{"compound": "Ag2KAsO4 (100)", "space_group": "I-42m", "system": "8.8 Å thick", "method": "r2SCAN meta-GGA", "CBM depth below vacuum [eV]": 4.4}
{"compound": "ordered Cd0.5Zn0.5Cl2", "space_group": "C2/m", "system": "isolated sheet, number of layers: 2", "method": "PBEsol+D3(BJ)", "calculated energy band gap [eV]": 3.8}
{"compound": "ordered WS0.5Se1.5", "space_group": "P2/m", "system": "isolated sheet, layer number N = 1", "method": "revPBE", "calculated energy band gap [eV]": 1.7}
{"compound": "ZnTe", "space_group": "P6422", "method": "GGA-PBEsol", "lattice parameter a [Å]": 4.254, "c [Å]": 9.555}